Calculations on the (11-20) facet of ZnMgO2 (P3m1, #156) (9.8 Å thick film) with HSE06@PBE yield an electron affinity of 3.37 eV.
When Li4SiO4 (P21/m) is measured, the formation enthalpy is -552.5 kcal/mol (298 K, crystalline, from the elements). Calculations on Li4SiO4 (tetralithium orthosilicate) (Cmcm, #63) with LDA yield a formation energy of -2.68 eV per atom.